DFT results

monoclinic Nb2TiSnS8 in #5, freestanding sheet, 1 layer | HSE06+D3(BJ) | E_f: -0.93 eV/atom
Pd4CuAl3 in P4/mmm | PET-OMAD-S (machine-learned potential) | E_f: -0.75 eV/atom
monoclinic TiZrHf2Se8 in #10 | r²SCAN (remark: doubtful: it includes the strain energy of another functional's geometry) | E_f: -1.48 eV/atom
RuAsSe in P21/c | LDA (remark: doubtful: it includes the strain energy of another functional's geometry) | E_f: -0.46 eV/atom
rhombohedral CdRb3KP2 in #160 | SCAN+rVV10 | E_f: -0.43 eV/atom
tetragonal ZrCaP in #129 | LDA (remark: doubtful: it includes the strain energy of another functional's geometry) | E_f: -1.02 eV/atom
trigonal PtPdGe in #156 | LDA (remark: doubtful: it includes the strain energy of another functional's geometry) | E_f: -0.34 eV/atom
tetragonal Pb4Ag3LiTe4F4 in #121 | GGA-PBEsol | E_f: -1.06 eV/atom